DFT results

Within r2SCAN+rVV10, an I4 Mg1 Sn1(0001) slab [P-3m1] is found to have a valence band maximum below the vacuum level of 5.54 eV. Within r2SCAN+rVV10, CsCl-type SrTe [Pm-3m] is found to have an atomic volume of 33.3 Å^3/atom.